Simulation summary

| Formula | Case | Functional | ¹⁴N isotropic hyperfine coupling constant [MHz] | ¹⁴N anisotropic hyperfine constant b (A∥ = a + 2b) [MHz] | CQ(¹⁴N) [MHz] | Quadrupole asymmetry parameter | Voronoi atomic spin population ρ [electrons] | PAW-sphere s spin population of the atom [electrons] |
|---|---|---|---|---|---|---|---|---|
| AlN | Zn_Al-H_i complex, charge +1, spin 1/2, about Cs symmetry, nucleus: N with 4 Al at 1.89 to 1.91 Å, 2.98 Å from the atom with the most spin, mean of 2 alike | DFT-HSE06 | 1.68 | 2.70 | 0.36 | 0.21 | 0.047 | 0.002 |